Calculated properties

amorphous oxide of In and Zn in the atomic ratio 2:1, O atom (neighbours In at 2.12 Å (which has 5 O), In at 2.13 Å (3 O), Zn at 2.19 Å (5 O), In at 2.23 Å (6 O); 2.92 Å from the defect) at an O vacancy holding one H (charge 0; as H on metal; the missing O was bonded to 3 In; nearest metals In at 1.7 Å, Zn at 2.4 Å, In at 2.5 Å, Zn at 2.5 Å and Zn at 3.2 Å) | HSE06 on r2SCAN geometries (remark: a learned potential made the glass; the structure isn't a minimum in HSE06; it may ionize in a larger cell; this form is never the stable one in HSE06) | net s spin on the atom (in its PAW sphere) 0.003 electrons | net p spin on the atom (in its PAW sphere) 0.034 electrons
OH-terminated amorphous HfO$_{2}$ (6.7 OH nm⁻²), reaction C3H9OSi* + H* → C3H10OSi at a full inhibitor layer of chlorotrimethylsilane (bound by SiMe3Cl + H* → SiC3H9* + HCl; 2.5 per nm²), 1.19 nm² supercell | transition-state theory on HSE06-D3(BJ)//r2SCAN+rVV10 (remark: r2SCAN+rVV10 missed its lab check on layers' densities and losses; one patch of a glass that a learned potential made) | Arrhenius activation energy of the forward reaction (250 °C) 0.70 eV | log10 of the rate constant of the forward reaction in s⁻¹ (250 °C) 5.6 | Arrhenius activation energy of desorption of the gaseous product (250 °C) 1.45 eV | log10 of the rate constant of desorption of the gaseous product in s⁻¹ (250 °C) 4.4
gaseous C2F5Br, name: bromopentafluoroethane | ωB97X-D3(BJ) | zero-point energy 0.740 eV | lowest harmonic wavenumber 69 cm-1 | highest harmonic wavenumber 1363 cm-1
In(CH$_{3}$)$_{3}$ + HCl → In(CH$_{3}$)$_{2}$Cl + CH$_{4}$ (gas-phase protonolysis) | r2SCAN-D4//ωB97X-D3(BJ) | reaction enthalpy at 298 K -171.5 kJ/mol